DFT results

Al(CH2CHCH2) adsorbed on the Al/Co-terminated CoAl(110) surface was studied in rev-vdW-DF2, where its shortest Al–Co bond length between adsorbate and surface equals 2.21 Å, its shortest aluminum-aluminum bond from adsorbate to surface equals 2.81 Å, its shortest C–Co bond length between adsorbate and surface equals 2.09 Å, its shortest C–Al bond length between adsorbate and surface equals 2.34 Å, its shortest H–Co bond length between adsorbate and surface equals 1.71 Å and its maximum C–H bond distance in the adsorbate equals 1.18 Å.